First-principles data

amorphous InGaZnO4, O atom (neighbours Ga at 1.85 Å (which has 4 O), Ga at 1.86 Å (4 O), In at 2.13 Å (4 O); 2.95 Å from the defect) at an O vacancy (charge 0; the missing O was bonded to 3 In and 1 Ga; nearest metals In at 1.5 Å, In at 2.1 Å, Ga at 2.5 Å, In at 2.8 Å and Ga at 3.5 Å), broadened by 1 eV, energy scale aligned to the experimental peak of ZnO | r2SCAN with half a core hole (remark: such values missed their lab check; a learned potential made the glass) | onset of the O K-edge absorption (where the cross-section reaches 0.25 Mb) 532.27 eV | centroid of the O K-edge absorption (over 528 to 548 eV) 539.15 eV | peak energy of the O K-edge absorption (1st of 4 peaks) 534.6 eV | peak energy of the O K-edge absorption (2nd of 4 peaks) 537.6 eV | peak energy of the O K-edge absorption (3rd of 4 peaks) 542.0 eV | peak energy of the O K-edge absorption (4th of 4 peaks) 546.0 eV